First-principles data

Al2GaLa2 (#12) | r²SCAN | Bader volume averaged over La sites: 26.2 Å^3 | Bader volume averaged over Ga sites: 31.4 Å^3 | Bader volume averaged over Al sites: 24.0 Å^3
U3Tl2Te6 (#12) | r²SCAN+rVV10 | net magnetization: 0.00 μ_B/atom
ordered BaGe0.5Si1.5 (#69) | r²SCAN | density ρ: 4.54 g/cm³
Ga3InBa3 (#12) | r²SCAN | per-atom electron population of the occupied Ga(4s) states: 1.3 | Ga 4s-band center vs. E_F (occupied states): -5.89 eV | per-atom electron population of the occupied Ga(4p) states: 2.7 | Ga 4p-band center vs. E_F (occupied states): -1.71 eV
SnCu6Y12 (#204) | r²SCAN | bulk elastic modulus: 57 GPa
NbHfGe (#62) | r²SCAN | formation energy per atom: -0.70 eV atom⁻¹
barium metaniobate (#83) | r²SCAN | in-plane (ab) hole effective mass: 22 m_0 | hole mass parallel to the c-axis: 1.2 m_0
C3H10Cl2N2Pt (#57) | r²SCAN+rVV10 | shortest N–H distance: 1.02 angstrom | shortest H–C distance: 1.09 angstrom | shortest N–Pt distance: 2.04 angstrom | shortest H–Cl distance: 2.27 angstrom
VCsF3 (#221) | r²SCAN+U | V_zz(Cs): 0.00 ×10²¹ V/m² | V_zz(V): 0.00 ×10²¹ V/m² | V_zz(F): 8.50 ×10²¹ V/m² | quadrupole asymmetry parameter for fluorine: 0.00
FeCaCs2I6 (#12) | r²SCAN+U+rVV10 | electron density-of-states effective mass: 12 m_0 | effective conduction band density of states (300 K): 9.9e+20 per cm³ | energy distance to the next-lowest conduction band with the same spin orientation: 0.11 eV | m_h*: 1.5 m_0 | density-of-states mass m_d* for holes: 3.5 m_0 | valence band effective density of states N_v at 300 K: 1.6e+20 per cm³
AlGaCa3 (#63) | r²SCAN | shortest Ca–Ga distance: 3.15 angstrom | shortest Ca–Al distance: 3.16 angstrom
OsSr2LiN4 (#11) | r²SCAN shifted to the HSE06 gap | theoretical absorption onset relative to the band gap: 0.00 eV | absorption threshold for vertical transitions at α = 10 μm⁻¹: 0.86 eV | α_dir(589 nm): 8.2 per μm | maximum theoretical PV efficiency for a 0.5-micrometer-thick absorber (direct absorption only): 27.4 %